Crystal & Functional & Remark & Distance to the nearest S atom (at the easiest hop's saddle) [Å] & Height above the clean surface's outermost atom (at the easiest hop's saddle) [Å] & Bader charge (at the easiest hop's saddle) [e] & Magnitude of its Hirshfeld spin moment (at the easiest hop's saddle) [μB] \\
\hline
isolated Mo_ad on Cu(100) with a 1/4 ML S adlayer & r²SCAN+rVV10 & functionals disagree on its spin; the added element's arrangement is assumed & 2.29 & 0.68 & 0.95 & 2.71 \\